Computed values

crystal	case	theory	remark	result
restructured α-cristobalite-phase SiO2(101) with NH2 present, following replacement of 4.9 NH2 per square nanometre by F	reaction NH2(surface) + 1/2 F2(g) → F(surface) + 1/2 N2(g) + H2(g), surface unit cell of 1.63 nm²	r2SCAN+rVV10	not checked against measurements; a rebuilt layer, which a real surface needn't reach; the surface is metastable, as it has a lower form	average ΔE of reaction over the coverage range from zero to the present coverage -2.63 eV
hydroxylated m-HfO2(-111) (2.3 terminal OH and 2.3 μ-OH per nm²)	band of the bend of OH bonded to Hf (one mode per cell) at the reacting site before the step O-H* + InMe3 → O-InMe2* + CH4, 1.3 nm² supercell	r2SCAN+rVV10	not checked against measurements	infrared intensity per cell for polarization perpendicular to the surface 26 km/mol